DFT-PBE gives Ca1 Cu1 Mg1 S3 (No. 189) (remark: doubtful) an electronic density of states near the Fermi level (within about 0.4 eV) of 0.511 states/eV per atom.
optB88-vdW gives a neutral Fe vacancy in FeNiB2 (Pmn21) (32-atom cell) an electronic density of states near the Fermi level (within about 0.4 eV) of 0.433 states/eV per atom.
DFT-PBEsol gives PbSiGe2 (Pmm2) an electronic density of states near the Fermi level (within about 0.4 eV) of 0.113 states/eV per atom.
DFT (r2SCAN) gives Sr replacing Ca in Ca1 Ge2 Pd2 (No. 139) (substitution level 1/5) an electronic density of states near the Fermi level (within about 0.4 eV) of 0.496 states/eV per atom.
DFT (r2SCAN) predicts that Mo replacing Ti in Hf1 N3 Ti2 (No. 164) (25% Mo-doped) has an electronic density of states near the Fermi level (within about 0.4 eV) of 0.432 states/eV per atom.
DFT-PBE gives Al10 Cu1 Pt4 (No. 139) an electronic density of states near the Fermi level (within about 0.4 eV) of 0.377 states/eV per atom.
DFT-PBEsol gives Al5 Ti1 (No. 189) an electronic density of states near the Fermi level (within about 0.4 eV) of 0.857 states/eV per atom, a spin polarization near the Fermi level of 7.04 % and a maximum local spin moment of 0.690 Bohr magnetons.
PBE+SOC gives HfTiGe2 (Amm2) an electronic density of states near the Fermi level (within about 0.4 eV) of 0.510 states/eV per atom.
optB88-vdW predicts that As replacing Si (next to 4 Co) in Co2 Ni1 Si6 (No. 164) (substitution level 1/24) has an electronic density of states near the Fermi level (within about 0.4 eV) of 0.241 states/eV per atom.
DFT-PBEsol gives Ge replacing Si (next to 1 Mo, 5 Si and 4 W) in Mo1 Si4 W1 (No. 67) (4.17% Ge-doped) an electronic density of states near the Fermi level (within about 0.4 eV) of 0.127 states/eV per atom.
GFN1-xTB (tight binding) predicts that an As substitutional in BC8 germanium (substitution level 1/32) has an electronic density of states near the Fermi level (within about 0.4 eV) of 0.282 states/eV per atom.
DFT (LDA) gives Co2Si (Pnma) an electronic density of states near the Fermi level (within about 0.4 eV) of 0.995 states/eV per atom, a spin polarization near the Fermi level of -15.85 % and a maximum local spin moment of 0.495 Bohr magnetons.
DFT-PBEsol predicts that Ga substituting for Pt in PtNiAl2 (I4/mmm) (1 in 8) has an electronic density of states near the Fermi level (within about 0.4 eV) of 0.353 states/eV per atom.
DFT-PBE predicts that zirconium nitride (No. 71) has an electronic density of states near the Fermi level (within about 0.4 eV) of 0.327 states/eV per atom.
BLYP predicts that Hf replacing Zr (site 3 of 3) in C2 N3 Zr5 (No. 166) (6.67% Hf-doped) has an electronic density of states near the Fermi level (within about 0.4 eV) of 0.261 states/eV per atom.
DFT-PBE gives WC-type niobium nitride an electronic density of states near the Fermi level (within about 0.4 eV) of 0.128 states/eV per atom.
DFT (r2SCAN) predicts that Al1 Pd6 Zn1 (No. 123) (remark: doubtful) has an electronic density of states near the Fermi level (within about 0.4 eV) of 0.725 states/eV per atom.
DFT-PBE predicts that In replacing Hg in C1 Cu3 Hg1 (No. 166) (substitution level 1/7) has an electronic density of states near the Fermi level (within about 0.4 eV) of 0.305 states/eV per atom.
rev-vdW-DF2 predicts that neutral Cl on the C site in C1 Cl1 Ga1 (No. 164) (24 atoms/cell) has an electronic density of states near the Fermi level (within about 0.4 eV) of 0.106 states/eV per atom.
DFT (r2SCAN) predicts that Si replacing As in As2 Mg3 P2 Sb2 (No. 35) (12.5% Si-doped) has an electronic density of states near the Fermi level (within about 0.4 eV) of 0.259 states/eV per atom.
optB88-vdW predicts that a neutral Nb vacancy (3-fold site) in Al1 C2 Nb3 (No. 194) (48 atoms/cell) has an electronic density of states near the Fermi level (within about 0.4 eV) of 0.313 states/eV per atom.
DFT (r2SCAN) predicts that Ru replacing Fe (next to 8 Fe and 4 Pt) in Fe6 Pd1 Pt1 (No. 123) (16.7% Ru-doped) has an electronic density of states near the Fermi level (within about 0.4 eV) of 0.960 states/eV per atom, a spin polarization near the Fermi level of -34.98 %, a total magnetization of the cell of 16.19 Bohr magnetons and a maximum local spin moment of 2.981 Bohr magnetons.
DFT-PBE predicts that Ag2 Cu3 Se4 (No. 215) has an electronic density of states near the Fermi level (within about 0.4 eV) of 0.636 states/eV per atom.
rev-vdW-DF2 gives copper iron selenide (No. 129) an electronic density of states near the Fermi level (within about 0.4 eV) of 0.840 states/eV per atom.
DFT-PBE predicts that Fe replacing Al (next to 8 Al and 4 Ta) in Al6 Nb1 Ta1 (No. 123) (substitution level 1/24) has an electronic density of states near the Fermi level (within about 0.4 eV) of 0.289 states/eV per atom, a spin polarization near the Fermi level of -17.26 %, a total magnetization of the cell of 3.618 Bohr magnetons and a maximum local spin moment of 2.707 Bohr magnetons.
DFT-PBEsol gives a neutral Nb vacancy in Mo1 Nb2 Si8 Ti1 (No. 21) (24 atoms/cell) an electronic density of states near the Fermi level (within about 0.4 eV) of 0.345 states/eV per atom.
LAK predicts that a neutral Ta vacancy (site 2 of 3) in C3 Hf1 Ta2 (No. 10) (24 atoms/cell) has an electronic density of states near the Fermi level (within about 0.4 eV) of 0.178 states/eV per atom.
DFT-PBE predicts that Ir1 La1 Si3 (No. 107) has an electronic density of states near the Fermi level (within about 0.4 eV) of 0.324 states/eV per atom.
PBEsol+U predicts that WTiIr2O8 (Immm) has an electronic density of states near the Fermi level (within about 0.4 eV) of 0.318 states/eV per atom.
DFT (LDA) gives Pd4TeSe7 (R3) an electronic density of states near the Fermi level (within about 0.4 eV) of 0.557 states/eV per atom and an excess enthalpy over a mechanical mixture of Pa-3 PdTe2 and Pa-3 PdSe2 of 8.695 meV atom⁻¹.
DFT (LDA) predicts that Au5CuSn6 (P-3m1) has an electronic density of states near the Fermi level (within about 0.4 eV) of 0.359 states/eV per atom.
DFT (LDA) predicts that Ga replacing Si (site 4 of 4) in Ir2 Ni1 Pt1 Si4 (No. 6) (12.5% Ga-doped) has an electronic density of states near the Fermi level (within about 0.4 eV) of 0.267 states/eV per atom.